Formula & Space group & Case & Functional & Remark & Result \\
\hline
orthorhombic germanium monoselenide & - & Bi substitutional on Ge, each chemical potential set to the energy per atom of the pure element & r²SCAN+rVV10 with HSE06 band edges & not checked against measurements & formation energy with the Fermi level at midgap 0.17 eV; thermodynamically stable charge state at E_F = E_VBM + E_g/2 1 e \\
amorphous oxide of In and Ga in the atomic ratio 1:5 & - & Ga atom (bonded to 4 O; 3.71 Å from the defect) (the higher in coupling of 2 such) at interstitial H (charge +1; as a hydroxyl; nearest metals Ga at 2.5 Å, Ga at 2.6 Å, In at 2.8 Å, Ga at 2.8 Å and In at 2.9 Å) & LAK on r²SCAN geometries & such values missed their lab check; a learned potential made the glass & NQCC C_Q for Ga-71 7.8 MHz \\
gallium aluminum phosphide (GaAl₃P₄) & P4̄3m & Si at an interstitial site, ordered phase of the alloy & r²SCAN & the spin is unsure; a lower state may be missing & unpaired-electron count n_unp at a net charge of +2 0.0; unpaired-electron count n_unp at a net charge of 0 0.0; unpaired-electron count n_unp at a net charge of -1 1; μ_Si in the PAW sphere at defect charge state q = -1 0.01 μB \\
amorphous InGaZnO4 & - & O atom (of a hydroxyl; neighbours In at 2.21 Å (which has 6 O), In at 2.22 Å (6 O), Ga at 2.23 Å (5 O); H at 0.965 Å; 0.96 Å from the defect) at interstitial H (charge +1; as a hydroxyl; nearest metals Ga at 2.6 Å, In at 2.7 Å, In at 2.7 Å, Ga at 3.0 Å and Zn at 3.4 Å), 1 eV broadening, energy scale calibrated to ZnO's measured peak & r²SCAN with half a core hole & such values missed their lab check; a learned potential made the glass; includes a lasting rearrangement of the glass & O K-edge onset energy (σ = 0.25 Mb) 533.54 eV; center of gravity of the O K-edge absorption from 528 to 548 eV 540.33 eV; O K-edge XAS peak position (1st of 3 peaks) 536.1 eV; absorption peak position E_peak at the O K edge (peak 2 of 3) 540.0 eV; position of the 3rd of 3 oxygen K-edge X-ray absorption peaks 546.0 eV \\
alpha-aluminum oxide & R3̄c & Ge substitutional on Al next to a Mg substitutional on Al, +1 charge state, S = 1/2, symmetry close to C1 & PBEsol on HSE06 geometries & HSE06, which gave the structure, may spread the hole too far & total aluminum spin population 0.00 electrons; total germanium spin population 0.00 electrons; total magnesium spin population 0.00 electrons; total oxygen spin population 1.00 electrons \\
non-crystalline In₂O₃ & - & In atom (bonded to 6 O; 2.71 Å from the defect) at interstitial H (charge +1; as a hydroxyl; nearest metals In at 2.7 Å, In at 2.7 Å, In at 2.7 Å, In at 3.2 Å and In at 3.8 Å) & r²SCAN & not checked against measurements; a learned potential made the glass; the structure isn't a minimum in HSE06; without the cell's charged background, about 0.2 eV higher per unit of positive charge; with the core hole its sign may differ & initial-state In 1s core-level shift (CLS) from the mean In binding energy in the defect-free film 0.03 eV; defect-induced initial-state shift in the In 1s binding energy of the same atom 0.29 eV \\
near-interface Hf_Si in the HfO₂/Si(001) system & - & 8.1 Å into the Si from interface 2, the lower (001) face of Si against HfO2, at a site bonded to 4 Si & HSE06 & one site in one model; its depth differs with its charge & spin-only total magnetic moment of the supercell, charge state +1 1 μB; closest-neighbor bond length of the Hf atom, to Si, charge state +1 2.533 Å; IAO atomic charge of Hf for the defect in charge state +1 0.59 e; largest atomic Hirshfeld spin population, on Hf, charge state +1 0.16 μB \\
wet-etch step in which aqueous HF₂⁻ breaks the In-O bond of the In₂O₃ cluster model InCl₂(H₂O)-OIn(OH)₂(H₂O) & - & 3 additional explicit waters, etchant concentration 1 mol/L, via initial coordination of the entering group to the metal & ωB97M-V/SMD//B3LYP-D4 & this method missed its lab check; includes the metal's uptake of water; the metal may hold too few waters; forms with a further bridge, which can be much lower, were left out & electronic complexation energy (reactant complex minus separated reactants) -150.2 kJ mol⁻¹; TS1 electronic energy relative to the free reactants (In-F bond forms) -124.0 kJ mol⁻¹; ΔE_el(INT1, bond intact, new non-aqua ligand on the metal) vs. separated reactants -165.2 kJ mol⁻¹; electronic energy of transition state 2, where the indium–fluorine bond forms, relative to infinitely separated reactants -128.5 kJ mol⁻¹; IM2 electronic energy vs. isolated reactants (non-water ligand added to metal, target bond unbroken) -172.5 kJ mol⁻¹; relative electronic energy of TS3 (transfer of 2 H, separated reactants = 0) -111.5 kJ mol⁻¹ \\
TaN & P-6m2 & interstitial Cr & RPBE on r²SCAN geometries & not checked against measurements & heat of solution of Cr from bulk chromium 8.35 eV \\
intermediate in the aqueous oxidation of the Si-H bond of SiH(SiH3)2-H (a cluster model of silicon) by H2O2 & - & 1 further explicit water, etchant at 1 mol/L, multistep oxidation; at this point: adduct & B3LYP-D4/C-PCM & - & r(Si–H_leaving) 1.497 Å; Si–O bond distance (new bond) 2.072 Å; angle between the newly formed bond and the leaving-group bond 75 deg \\
Ti(0001) with subsurface interstitial F & - & F coverage of 1.9 atoms/nm², most favorable site 2.15 to 4.3 Å beneath the surface & RPBE on rescaled rev-vdW-DF2 geometries & the same calculation in rev-vdW-DF2 missed its lab check on pure metals; magnetic, but relaxed without spin & F absorption energy relative to gas-phase HF − ½ H₂ (negative = exothermic) -0.64 eV; relative energy vs. surface F 1.95 eV \\
intermetallic OsAl & Pm3̄m & free-standing 1.06 nm thick (110) film, thickness of 5 atomic planes & PBEsol on rescaled r²SCAN geometries & not checked against measurements & E − E_bulk per atom at 0 K 0.427 eV atom⁻¹; excess energy per unit nominal surface area at 0 K 2.70 J/m² \\
fluorinated rutile SnO₂(110) (9.3 F/nm²) & - & reaction Sn* + 4 F* + N2H4(g) → Sn vacancy + SnF4(N2H4)(g) at a top Sn atom (originally bonded to 5 O and 1 F), 1.29 nm^2 surface supercell & ωB97M-V//r²SCAN+rVV10 & not checked against measurements; sensitive to the slab's thickness & energy of the overall reaction per atom removed 4.65 eV \\
wurtzite gallium(III) nitride & P6₃mc & Mn substitutional on Ga next to F at an interstitial site, lowest-energy configuration for each charge state & DD-r²SCAN & not checked against measurements & defect relaxation volume in charge state +1 at E_F = E_VBM 6.5 Å3; defect relaxation volume in charge state +1 at E_F = E_CBM 12.6 Å3; change in formation energy per unit tensile biaxial strain in the (001) plane for charge state +1 with the Fermi level at the valence band maximum -169 meV/%; lowest slope of formation energy vs. tensile strain among defect orientations, uniaxial stress along [100], charge +1, Fermi level at the valence band maximum -63 meV/%; formation energy change per unit tensile strain under [100] uniaxial stress, highest value over orientations, q = +1, E_F at the valence band maximum -45 meV/% \\
wurtzite Al₀.₆₇Sc₀.₃₃N with 4.17% of the anions replaced by P & - & zero stress, single Al₃₂Sc₁₆P₂N₄₆ SQS, homogeneous polarization switching via the nonpolar h-BN-like phase & r²SCAN+rVV10 & - & volume per cation at the transition state 22.59 Å3; ratio of lattice constants c/a at the transition state 1.265; calculated energy gap (at the transition state) 1.9 eV \\
AlP (F-43m) with O on 3.12% of the P sites (7.6×10²⁰ cm⁻³) & - & periodic array of neutral dopants, at the undoped r2SCAN lattice, site symmetry 3m, no spin-orbit coupling & TASK on r²SCAN geometries & not checked against measurements & calculated bandgap of the undoped material 2.492 eV \\
pristine W(110) & - & surface W atom (bonded to H and 10 W, and to C and Ga of the adsorbate; 0.1 Å above the adsorbate-free surface's top heavy atom; one of 2 alike) beside intact adsorbed GaMe3, coverage 0.88 × 10¹⁴ cm⁻² & PBEsol ΔSCF on r²SCAN+rVV10 geometries & its lab check passed, but had no case like this; at best metastable, as a reacted form is lower & W 4f7/2 BE (vs. E_F, one-point calibration to experiment) 31.33 eV; ΔBE(W 4f7/2) vs. the substrate peak -0.06 eV \\
AlH(CH₃)₂Cl(ads) → AlH(CH₃)Cl(ads) + CH₃(ads) on Ni₂Al₃(101̄1) with Al termination & - & - & harmonic transition-state theory on RPBE//rev-vdW-DF2 & - & log10 of the forward rate coefficient in s⁻¹ at 200 °C 7.1; log10 of the forward rate coefficient in s⁻¹ at 300 °C 7.9; log10 of the forward rate coefficient in s⁻¹ at 400 °C 8.4; log10 of the reverse rate constant in s⁻¹ at 300 °C, per site at unit coverages 3.2 \\
clean InSb(110) & - & neutral Mg atom on In's site, 1.80 nm² cell & rev-vdW-DF2//r²SCAN+rVV10 & r2SCAN+rVV10 missed its lab check & segregation energy from the sixth atomic layer to the top atomic layer, negative if favourable 0.28 eV; E(layer 2) − E(layer 6) 0.04 eV; E_seg(6→3), negative = favourable 0.03 eV; energy change on moving the atom from the sixth to the fourth layer 0.00 eV \\
single Nb adatom on suspended graphene containing a divacancy with its 4 edge atoms alternately replaced by N and O & - & at its most stable site & r²SCAN+rVV10 & - & nearest-neighbor Nb–C distance 2.09 Å \\
CdTe & F-43m & N on Te's site at the Cd core of the 30° Shockley partial, Burgers vector 1/6⟨112⟩, line along ⟨110⟩, glide plane (111), core structure: glide set, unreconstructed, one defect per 18.5 Å of line & dielectric-dependent r²SCAN hybrid on r²SCAN geometries & the same calculation in r2SCAN missed its lab check in Si; includes the potential of a charged line, which depends on the cell & defect–dislocation binding energy for q = -1, positive for attraction 0.74 eV \\
amorphous mixed oxide of indium, gallium and zinc in the atomic proportions 5:1:6 & - & Zn atom (neighbours O at 1.88, 1.94 and 1.96 Å; nearest metal Zn at 2.86 Å; 1.74 Å from the defect) at an O vacancy with one H 4.0 Å away (charge 0; as H on metal; the missing O was bonded to 4 Zn; the metals nearest to the vacant site are Zn at 1.7 Å, Zn at 1.9 Å, Zn at 2.0 Å, In at 2.5 Å and Zn at 3.2 Å) & HSE06 on r²SCAN geometries & not checked against measurements; a learned potential made the glass; it may ionize in a larger cell; the isotropic part lacks core polarization; this form is never the stable one in HSE06 & a_iso(⁶⁷Zn) 137 MHz; smallest-magnitude principal value of the ⁶⁷Zn hyperfine tensor 128 MHz; intermediate-magnitude principal value of the ⁶⁷Zn hyperfine tensor 131 MHz; principal ⁶⁷Zn hyperfine coupling constant of largest magnitude 153 MHz \\
single Sr atom on Se-deficient freestanding monolayer 1T-PtSe₂, one Se atom removed from the top surface & - & - & r²SCAN+rVV10 & this method missed its lab check & binding energy at the most stable site, relative to the free atom (positive = bound) 4.56 eV; relative energy of the permeation transition state (reference: isolated atom) -1.82 eV; lowest-energy-site energy with respect to bulk strontium -2.58 eV; transition-state energy of through-layer migration, bulk strontium as reference 0.16 eV; energy change from an adatom on the pristine sheet to the most stable site -1.78 eV; energy relative to an adatom on the pristine sheet at the transition state for passing through 0.96 eV \\
amorphous oxide of In and Ga in the atomic ratio 2:1 & - & In atom (neighbours O at 2.12, 2.13, 2.20, 2.29, 2.31 and 2.46 Å; nearest metal Ga at 3.15 Å; 2.14 Å from the defect) at an O vacancy (charge +1; the missing O was bonded to 2 In and 1 Ga; nearest metals Ga at 1.8 Å, In at 2.1 Å, In at 2.3 Å, In at 3.2 Å and Ga at 3.3 Å) & HSE06 on r²SCAN geometries & a learned potential made the glass; the structure isn't a minimum in HSE06; it may ionize in a larger cell; this form is never the stable one in HSE06 & local s spin magnetization inside the PAW sphere 0.027 electrons; α minus β p-electron population in the atom's PAW sphere 0.017 electrons; d spin density integrated over the atom's PAW sphere 0.004 electrons \\
Si₀.₅Ge₀.₅(100) with Si–OH and Ge–H on every dimer, alternating sides along the dimer row & - & C atom (in CH3; bonded to 3 H, and to Si of the surface) of reacted AlMe3 (split into C2H7AlO (with OH from the slab, with no bond to the surface) and CH3 (on Si)), coverage 0.82 × 10¹⁴ cm⁻² & r²SCAN on r²SCAN+rVV10 geometries & one random arrangement of the alloy; other products may be lower & ground-state q_Bader(C) -0.68 e; Bader charge of C with the core hole (hole charge included) -1.40 e; screening electrons gained by the adsorbate with the core hole (Bader count, which overstates charge transfer) 0.27 \\
otherwise H-passivated 4H-SiC(0001) & - & reaction H(g) + SiH3* → SiH2* + H2(g) (abstraction by a radical) at a surface Si atom, H* on an Si next to the site, 0.98 nm² cell & r²SCAN+rVV10 & not checked against measurements & precursor-state adsorption energy before reaction (negative = bound) 0.00 eV; energy of reaction between isolated reactants and isolated products -0.92 eV; reaction energy excluding product desorption (separated reactants to adsorbed products) -0.95 eV; desorption energy of the volatile product 0.03 eV \\
adsorbed palladium cluster of 6 atoms on single-layer MoTe₂ & - & lowest-energy structure found, unreacted with the surface & r²SCAN+rVV10 & this method missed its lab check & average adatom–adatom binding energy per atom of the cluster, isolated-adatom reference (positive = attractive) 0.23 eV; energy cost of splitting off one atom as an isolated adatom 0.36 eV; E_b/n relative to isolated gas-phase atoms (positive = bound) 3.10 eV \\
aqueous-phase rupture of the Ge–O linkage in Ge(OH)₂F-OSiH₃, a cluster mimicking the oxide on SiGe, by the OH⁻ anion & - & 3 additional explicit water molecules, 1 M etchant, associative pathway, not the lowest path found & PBE0-D3(BJ)/SMD//B3LYP-D4 & this method missed its lab check & Gibbs free energy barrier at 25 °C (largest rise from the reactants or any preceding minimum) 43.8 kJ mol⁻¹ \\
diamond-cubic Ge & Fd-3m & Bi on Ge's site next to C on Ge's site, at the measured lattice, charge 0, spin 1/2, about C3v symmetry & HSE06 & - & total bismuth spin population 0.06 electrons; total carbon spin population 0.37 electrons; total germanium spin population 0.57 electrons \\
SiO2 on the polar faces of 4H-SiC & - & added Cl atom (bonded to 1 Si at 2.01 Å; 5.5 Å into the amorphous SiO2 from the interface at the Si face (0001) of 4H-SiC) at a Si dangling bond (backed by three O) with added Cl (charge 0; 5.0 Å into the amorphous SiO2 from the interface at the Si face (0001) of 4H-SiC) in a stack & HSE06 ΔSCF & atoms' shifts narrowly missed their lab check; one small model of the interface & Cl 2p3/2 BE (vs. 4H-SiC VBM, calibrated to one measured line) 198.02 eV \\
gas-phase ion-pair formation e⁻ + Si(NMe2)(OEt) → Si(OEt)⁻ + NMe2⁺ (rearranged) + e⁻ & - & - & B2GP-PLYP-D3(BJ)//ωB97X-D3(BJ) & not checked against measurements & minimum energy thermochemically required for the reaction at 0 K 9.31 eV \\
the reaction Si3H8* → SiH3SiH2SiH2* + H* on Si-terminated CoSi2(111) precovered with 1.3 iPr-amd per nm² & - & 1.49 nm² cell, iPr-amd: N,N'-diisopropylacetamidinate & r²SCAN+rVV10//rev-vdW-DF2 & the same calculation in rev-vdW-DF2 missed its lab check on clean surfaces' barriers & E_TS − E_IS, with the adsorbed reactant as initial state 0.37 eV; reverse reaction barrier with respect to separately adsorbed products 1.74 eV; apparent activation energy relative to the gas-phase reactant -0.02 eV \\